Formula  System  Theory  Remark  Absolute zinc-67 quadrupolar coupling C_Q averaged over all zinc atoms [MHz]  ⁶⁷Zn QCC C_Q (mean magnitude over the 16 atoms with oxygen coordination number 4) [MHz]  ⁶⁷Zn QCC C_Q (mean magnitude over the 6 atoms with oxygen coordination number 5) [MHz]
amorphous InGaZnO4 of low density (5.53 g/cm³)  24 Zn atoms, defect-free, quenched sample 5  LAK on r2SCAN geometries  such values missed their lab check; a learned potential made the glass  25.1  23.8  22.7